crystal, system, theory, remark, result
hydroxylated (101) face of α-cristobalite SiO2 with 4.9 OH nm⁻² present as single silanols, "band of the O-H stretch of weakly hydrogen-bonded OH bonded to Si (the higher in wavenumber of 2 such; 2 modes per cell) at the reacting site before the step O-H* + Hf(NEt2)4 → O-Hf(NEt2)3* + HNEt2, 1.6 nm² surface cell", rev-vdW-DF2, such values missed their lab check in r2SCAN+rVV10, intensity-weighted harmonic frequency ΣI_iω_i/ΣI_i 3622 1/cm
monoclinic ZrO2, "(Al(Zr)–H(i)) defect complex, charge -1, spin 1/2, about C1 symmetry, nucleus: Zr with 7 O at 2.05 to 2.30 Å, 5.79 Å from the atom with the most spin", r2SCAN on HSE06 geometries, not checked against measurements; this charge is never the stable one, ⁹¹Zr nuclear quadrupole coupling constant (NQCC) -24.4 MHz